DFT results

Q: What does r2SCAN+D3(BJ) give for Se10Sn3Zr2 (C2/m, No. 12)?
A: The a is 14.25 angstrom, the unit cell dimension b is 3.803 angstrom, the unit-cell parameter c is 14.56 angstrom, the density ρ is 5.607 g/cc, the mean nearest-neighbor separation is 2.691 angstrom and the conventional-cell β is 93.97 deg.